Simulation summary

Formula, Space group, Case, Method, Result
NaLiSeO4, No. 148, temperature: 300, "Boltzmann equation in PET-MAD, on a structure that the potential relaxed and DFT didn't", "mean width of the phonons, as a share of their frequency, at 300 K by the Boltzmann equation in a learned potential 10.5 %"
BaAlSi3, No. 107, -, "r2SCAN, from the optical spectrum", plasma energy of the free electrons 6.00 eV
ScZrTe4I, No. 25, -, r2SCAN+rVV10, plasmonic quality −ε1/ε2 at 633 nm 0.00; reflectance at 633 nm 33 %; contrast of the reflectance between polarisations at 633 nm 9 points
Rb3CuI4, No. 217, spin polarisation off, r2SCAN+rVV10, energy of formation -1.3 eV per atom
NH4SnF3, No. 8, -, HSE06+D3, net moment 0.0 μB per atom
Ba2NiPdH6, I4/mmm, no spin, r2SCAN meta-GGA, calculated band gap 0.2 eV
RaBaNi2O6, P-6m2, -, r2SCAN meta-GGA, energy of formation -1.9 eV per atom
Th2Si(P2O7)3, No. 11, -, r2SCAN meta-GGA, static permittivity 7
InGa3Se6, No. 1, -, G0W0 from r2SCAN, least direct gap by G0W0 from r2SCAN 2.24 eV; excess of the least direct gap over the band gap by G0W0 from r2SCAN 0.00 eV
PdAu2, I4/mmm, -, r2SCAN meta-GGA, volume 17 Å³ per atom
AgBe3AlS5, P3m1, -, r2SCAN meta-GGA, calculated least direct gap 3.16 eV
Pb2Si2PoO8, R-3m, -, r2SCAN meta-GGA, electronic permittivity 4.98
Tl5O2, R3m, -, vdW-DF3-opt2, energy of formation -0.5 eV per atom
CaCd2As2, No. 164, -, HSE06 hybrid DFT, calculated least direct gap 1.02 eV
Ba3SeS2, No. 164, -, HSE06 hybrid DFT, calculated least direct gap 3.14 eV; density 4.51 g/cm³; energy above competing phases 4 meV/atom
lead(II) tellurite, No. 14, -, r2SCAN+rVV10, energy of formation -1.2 eV per atom
Tl3HgBr5, P4/mmm, -, "r2SCAN, of the electrons alone", birefringence 0.077; refractive index 2.371
Nb2Ni3S8, No. 55, -, r2SCAN meta-GGA, volume 19 Å³ per atom
Sc3AlO, No. 63, -, r2SCAN+rVV10, energy of formation -1.6 eV per atom
MnGe3Se4, R3m, -, r2SCAN+rVV10, calculated least direct gap 0.39 eV
HgSb2O6, No. 162, -, HSE06 hybrid DFT, calculated band gap 2.2 eV
lithium tetrahydroborate, No. 82, -, DFT (PBE), net moment 0.0 μB per atom
K2Li(BF4)3, No. 165, -, r2SCAN meta-GGA, electronic permittivity 1.75
Sr5As3, P63/mcm, -, r2SCAN+rVV10, largest atomic moment 0.05 μB; magnetisation 0.05 T; size of the spin polarisation at Fermi level 36 %